r2SCAN+rVV10 gives Ta_5 cluster supported on a MoTe₂ monolayer (unreacted with the surface) (remark: this method missed its lab check; the flat form isn't level) an energy of the heaped or upright form less the flat-lying form of -2.15 eV.
r2SCAN+rVV10 predicts that a Hf atom (bonded to 4 N, and to O of the surface) of intact adsorbed Hf(NEt2)4 on (2×2)-O/Ru(0001) (0.25 ML, hcp hollow) (coverage 0.57 per nm²) has a shortest bond length Hf-N of 2.06 Å, a longest bond length Hf-N of 2.11 Å, a bond length Hf-O (to the surface) of 2.28 Å and a height above the adsorbate-free surface's top heavy atom of 2.4 Å.
HSE06 ΔSCF on r2SCAN geometries gives a complex of aluminum replacing yttrium and hafnium replacing yttrium in cubic Y₂O₃ (charge +1, on the Y site with 6 O at 2.25 to 2.33 Å and the Y site with 6 O at 2.28 Å, atom: Al with 4 O at 1.81 to 1.91 Å, part of the defect) (remark: such values missed their lab check, which had only other elements) a core-level Al 2p binding-energy shift (relative to Al on Y's site at charge 0) of 0.43 eV.
r2SCAN molecular dynamics gives one impact of a neutral 25 eV Ar atom on Si–H- and NH-bearing β-Si₃N₄(0001) (6.0 and 6.0 per nm² respectively) (incident along the normal, aimed at a point 0.1 Å from the highest Si atom, on a line that passes 0.90 Å from H 1.0 Å above the top and 0.10 Å from Si 0.1 Å below the top, slab at 0 K, depths below the host's highest atom, negative above it) (remark: one trajectory, not a mean) a kinetic energy of the slab (at 55.2 fs) of 6.76 eV, a kinetic energy of the slab (at 72.6 fs) of 5.24 eV, a kinetic energy of the slab (at 89.8 fs) of 6.57 eV, a kinetic energy of the slab (at 130.2 fs) of 7.85 eV and a kinetic energy of the slab (at 210.8 fs) of 5.03 eV.
r2SCAN meta-GGA predicts that a silicon interstitial in 3C-SiC (net spin 1 μB at charge +1 and 0 μB at charge 0) (remark: one charge is never the lowest (negative U); this method missed its lab check) has a transition level above valence band (+1/0) of 1.12 eV and a transition level below conduction band (+1/0) of 0.60 eV.
HSE06 (relaxed in HSE06) gives molecular O₂ at an interstitial site in a-In-Ga-O (In:Ga atomic ratio 1:5) (at a site beside a void where it rests at charge 0 as a triplet O2 molecule, with O bonded to no metal, and O bonded to no metal, Fermi level at the conduction band minimum, against O2 gas) (remark: a learned potential made the glass; not checked against measurements, and a related check on crystals missed; without dispersion; one site in one model) a formation energy (charge 0) of 0.69 eV, a formation energy (charge -1) of 0.17 eV and a formation energy (charge -2) of -0.81 eV.
binary-encounter-Bethe (BEB) theory on G0W0 levels//ωB97X-D3(BJ) gives gaseous SbF2Br (name: bromodifluoroantimony) (remark: not checked against measurements) a total electron-impact ionization cross section at 100 eV of 9.78 Å², a total electron-impact ionization cross section at 200 eV of 7.97 Å², a total electron-impact ionization cross section at 500 eV of 4.81 Å² and a total electron-impact ionization cross section at 1000 eV of 2.95 Å².
RPBE ΔSCF on r2SCAN+rVV10 geometries gives an O atom (bonded to H and C, and to 2 Ta of the surface) of intact adsorbed acetic acid on clean Ta(110) (coverage 0.81 per nm²) (remark: at best metastable, as a reacted form is lower) a core-level O 1s binding energy (from the Fermi level, calibrated to one measured line) of 534.10 eV.